First-principles data

| crystal | system | theory | remark | result |
|---|---|---|---|---|
| methylated amorphous SiO2 (a model of SiOCH), with 2.8 Si-CH3 and 1.4 OH per nm², carrying the product of O-H* + Ru(PhEt)(Et-chd) → O-Ru(PhEt)(Et-chd·H)* | reaction Ru(PhEt)(Et-chd·H)* + H2 → RuH(PhEt)* + Et-chd·H2, 1.45 nm² cell | HSE06-D3(BJ)//r2SCAN+rVV10 | not checked against measurements; one patch of a glass that a learned potential made; the slab may have a lower form | ΔEr for forming the adsorbed products from the non-interacting reactants -1.18 eV; reaction energy from the separated reactants to the separated products 0.10 eV; ΔE_des (gaseous product) 1.28 eV |
| low-density a-InGaZnO4 (ρ = 4.75 g/cm³) | In atom (neighbours O at 2.10, 2.14, 2.27 and 2.44 Å; H at 1.78 Å; nearest metal Ga at 3.27 Å; 1.78 Å from the defect) at an O vacancy holding one H (charge -1; as H on metal; the missing O was bonded to 3 In; nearest metals In at 2.0 Å, In at 2.6 Å, In at 2.9 Å, Zn at 3.1 Å and In at 3.6 Å) | r2SCAN ΔSCF | not checked against measurements; a learned potential made the glass; metals trap two of the electrons, and in HSE06 such forms are almost never as stable as charge +1; without the cell's charged background, about 0.2 eV higher per unit of positive charge | In 3d BE shift vs. mean In BE of the defect-free film 0.35 eV |